{"formula": "Fm-3m TiN(100) on I-42d CuInTe2(110), fit 3", "xc": "r2SCAN+rVV10", "minimum distance across the interface d_min [Å]": 2.02, "potential step due to the interface dipole [eV]": -1.96}
{"formula": "hexagonal SrIn2P2(0001)/trigonal BaMg2As2(0001)", "xc": "r2SCAN+rVV10", "separation work [J m-2]": 1.13, "minimum distance across the interface d_min [Å]": 2.69, "potential step due to the interface dipole [eV]": 1.13}
{"formula": "cubic PbS(100)/cubic AgCl(100)", "xc": "r2SCAN+rVV10", "separation work [J m-2]": 0.557, "minimum distance across the interface d_min [Å]": 2.72, "potential step due to the interface dipole [eV]": -0.854}
{"formula": "B2 HoRh(110)/wurtz-stannite AgCd2GaS4(100), fit 2", "xc": "r2SCAN+rVV10", "remark": "this method failed a lab check: work of separation", "separation work [J m-2]": 1.97}
{"formula": "tetragonal CoPt(100)/monoclinic Al2O3(100)", "xc": "r2SCAN+rVV10", "remark": "this method failed a lab check: work of separation", "separation work [J m-2]": 0.757}
{"formula": "hexagonal AlN(11-20)/rhombohedral RbTbS2(10-14), fit 2", "xc": "r2SCAN+rVV10", "separation work [J m-2]": 0.848, "minimum distance across the interface d_min [Å]": 2.35, "potential step due to the interface dipole [eV]": 1.04}
{"formula": "body-centered tetragonal In(110)/hexagonal TaSi2(10-10), fit 2", "xc": "r2SCAN+rVV10", "separation work [J m-2]": 2.06, "minimum distance across the interface d_min [Å]": 2.86, "interfacial contact potential [eV]": 0.0920}
{"formula": "Ca6In2O", "sg": "Fm-3m", "xc": "r2SCAN", "volume per atom [Å³/atom]": 27}
{"formula": "HfN(001) (rock salt structure)–Cu(111) interface", "xc": "r2SCAN+rVV10", "ideal work of separation (W_sep) [J m-2]": 2.86, "work of adhesion (capped at twice the metal surface energy) [J m-2]": 2.86, "wetting angle θ [deg]": 57.2, "interfacial distance [Å]": 2.36}
{"formula": "1L PbI2 contacted by TiTe2", "xc": "r2SCAN+rVV10", "work per unit area to rigidly separate the interface [J m-2]": 0.189, "interlayer distance [Å]": 3.72, "contact work function [eV]": 5.03, "vacuum level (VL) shift due to the added sheet [eV]": -0.101}
{"formula": "tetragonal XeF2(101) deposited on monoclinic ZrO2(111)", "xc": "r2SCAN+rVV10 with HSE06 band edges", "barrier height for holes going from XeF2 to ZrO2 [eV]": -0.439, "barrier height for electrons going from ZrO2 to XeF2 [eV]": -1.76}
{"formula": "cubic Ar(110)/orthorhombic BaMgF4(010)", "xc": "r2SCAN+rVV10", "separation work [J m-2]": 0.120, "minimum distance across the interface d_min [Å]": 3.29, "potential step due to the interface dipole [eV]": -0.101}